Calculations on SiH3(NMe2) adsorbed on β-Si3N4(0001) with 6.0 Si-H and 6.0 NH per nm² (not dissociated, surface concentration 0.67E14 cm-2) with r2SCAN+rVV10 yield a shortest hydrogen bond (N-H···N, from the surface's H to the acceptor) of 2.38 Å.

With r2SCAN+rVV10, we obtain for MeOH adsorbed on zinc-blende ZnS(110), with one H2S for each top Zn, a third of them split into SH and H (not dissociated, surface concentration 0.82E14 cm-2) (remark: the surface is metastable, as it has a lower form) a shortest hydrogen bond (S-H···O, from the surface's H to the acceptor) of 1.78 Å, a largest change in O-H bond length on adsorption of 0.022 Å, a largest change in C-O bond length on adsorption of 0.006 Å and a largest change in C-H bond length on adsorption of -0.006 Å.